{"compound": "calcium palladium fluoride CaPdF4", "space_group": "#140", "method": "r2SCAN + spin-orbit coupling", "remark": "The undoped crystal's own electrons and holes change the coefficient by 10 μV/K or more up to 10¹⁹ per cm³ at 900 K, and the second set's often at heavier doping and lower temperature too. Those values, of which some even have their sign reversed, hang on the gap, and on giving electrons and holes the same relaxation time. r2SCAN usually makes a gap too narrow. HSE06 gives these bands a gap of 3.42 eV; The holes are so heavy that they may hop rather than move in bands, which the calculation assumes", "900 K thermoelectric power (TEP) without doping [μV/K]": -792}
{"compound": "Ag2CdSiTeSe3", "space_group": "Cm", "method": "HSE06 + spin-orbit coupling", "intrinsic Seebeck coefficient along the direction of highest electrical conductivity at 900 K [μV/K]": -211, "S (undoped, second-best conducting axis, 900 K) [μV/K]": -585, "S (undoped, third-best conducting axis, 900 K) [μV/K]": -610}
{"compound": "chalcopyrite CuInTe2", "method": "r2SCAN + spin-orbit coupling", "remark": "The undoped crystal's own electrons and holes change the coefficient by 10 μV/K or more up to 10¹⁸ per cm³ at 600 K and up to 10¹⁹ at 900 K, and the second set's often at heavier doping and lower temperature too. Those values, of which some even have their sign reversed, hang on the gap, and on giving electrons and holes the same relaxation time. r2SCAN usually makes a gap too narrow. HSE06 gives these bands a gap of 0.80 eV", "300 K thermoelectric power (TEP) without doping [μV/K]": -389, "600 K thermoelectric power (TEP) without doping [μV/K]": -192, "900 K thermoelectric power (TEP) without doping [μV/K]": -139}
{"compound": "ordered Sn0.8Ge0.2Se", "space_group": "#79", "method": "HSE06 + spin-orbit coupling", "Seebeck coefficient along a at zero doping and T = 300 K [μV/K]": -56, "Seebeck coefficient along a at zero doping and T = 600 K [μV/K]": -9, "Seebeck coefficient along a at zero doping and T = 900 K [μV/K]": 19, "intrinsic Scc(300 K) [μV/K]": -137, "intrinsic Scc(600 K) [μV/K]": -90, "intrinsic Scc(900 K) [μV/K]": -64}